crystal, system, functional, remark, ¹⁷O quadrupolar coupling constant C_Q [MHz]
a-InGaZnO4 model prepared by cooling at 270 K/ps, "O atom (bonded to 1 In, 1 Ga and 2 Zn; 3.59 Å from the defect) at an O vacancy (charge +2; the missing O was bonded to 1 In and 2 Ga; nearest metals Ga at 2.1 Å, In at 2.2 Å, Ga at 2.4 Å, Zn at 3.0 Å and Ga at 3.0 Å)", LAK on r2SCAN geometries, such values missed their lab check; a learned potential made the glass; includes a lasting rearrangement of the glass, -2.75